{"formula": "Al2Pt", "sg": "Fm-3m", "case": "cobalt diffusion via vacancies, on Al's site, paired with a vacancy of Al", "xc": "optB86b-vdW on r²SCAN geometries", "magnetic moment of Co (in the lowest state) [μB]": 0}
{"formula": "ZrC", "sg": "Fm-3m", "case": "Co migration by the vacancy mechanism, on C's site, paired with a vacancy of C", "xc": "r2SCAN", "magnetic moment of Co (in the lowest state) [μB]": 1.37, "relaxation volume (in the lowest state) [Å³]": 11.1, "shortest Co-Zr distance (in the lowest state) [Å]": 2.45}
{"formula": "AlRh", "sg": "Pm-3m", "case": "cobalt diffusion via vacancies, on Rh's site, paired with a vacancy of Rh", "xc": "optB86b-vdW on r²SCAN geometries", "magnetic moment of Co (in the lowest state) [μB]": 0}